We ran PBEsol+D3(BJ) on Bi3Sr8SbO2 (Amm2) (remark: doubtful: it includes the strain energy of another functional's geometry) and found that its mixing energy relative to Sr4Bi2O and Sr4Sb2O in the I4/mmm structure is 1.366 meV per atom.
When the Hf(Sc) defect (next to 2 In and 10 Sc) in InSc7 (Fm-3m) (1 out of 28) is calculated with r2SCAN, the ΔE_sub is 0.27 eV.
When a neutral S-on-Se antisite (site 1 of 3) in In4Se3S (Imm2) (32-atom cell) is calculated with optB88-vdW, the computed largest E_g near the Fermi energy is 0.403 eV and the computed E_gap (HOMO-LUMO) is 0.403 eV.
We ran PBEsol+SOC on HgRh4La (F-43m) and found that its density of states N(E) averaged over approximately E_F ± 0.4 eV is 1.326 states/eV per atom.
When AgAu (10-10) (P-3m1) (9.9 Å thick layer) is calculated with PBEsol (remark: doubtful: the cells may differ in a second way, such as a distortion that only some of them made, so their differences needn't come from the stated change), the workfunction is 4.92 eV.
We ran r2SCAN on the Ag(Hg) defect in Hg2BeTe3 (Cm) (1 out of 12) and found that its computed largest E_g near the Fermi energy is 0.783 eV and its computed E_gap (HOMO-LUMO) is 0.000 eV.
We ran PET-OMAD-S (machine-learned potential) on SrMgLaIn (F-43m) and found that its E_form is -0.31 eV per atom.
We ran PBEsol on TaTi8 (1 1 0) (I4/mmm) (6.1 Å thick layer) and found that its density of states N(E) averaged over approximately E_F ± 0.2 eV is 2.036 states/eV per atom.